r²SCAN predicts that the F-O complex (off-center substitutional F at the Ru site, interstitial O) in Ru (ruthenium metal) (space group P63/mmc) (96-site cell, pair separation 3.32 Å, no common host neighbours, F with 3 and O with 4 Ru neighbours) has a shortest O-Ru distance of 1.87 Å.